AlSb (aluminum antimonide), (1 1 0)-oriented surface, 11.0-Å-thick slab / GGA-PBEsol / ionization potential (IP): 4.88 eV; vs experimental value: ionisation energy = 5.22 eV (single crystal, (110) face, 2e+17 carriers per cm³, 300 K, p-type, photoemission threshold)
Pt3Te2Se4, 2D form / HSE / ionization potential (IP): 5.72 eV
WSSe (P3m1, no. 156), 2D form, layer count 1 / HSE06@PBE (remark: doubtful) / ionization potential (IP): 6.01 eV
AgCuS (Cmcm), (010) surface, 13.5 Å film / r²SCAN / ionization potential (IP): 4.93 eV
ordered Sb2S0.5Se2.5, neutral S-on-Se antisite (site 1 of 3) in a sheet, periodic cell with 20 atoms / HSE / ionization potential (IP): 5.68 eV
ordered SiAs0.5P0.5, neutral P-on-As antisite (site 2 of 3) in a sheet, periodic cell with 36 atoms / LDA (remark: doubtful) / ionization potential (IP): 5.91 eV
HfNBr (hafnium nitride bromide) (Pmmn, no. 59), 2D form, 2 layers thick / GGA-PBE / ionization potential (IP): 6.09 eV
CuPt-ordered GaAlAs2 (R3m), (11-20) surface, 10.2 Å film / PBE+D3(BJ) / ionization potential (IP): 5.13 eV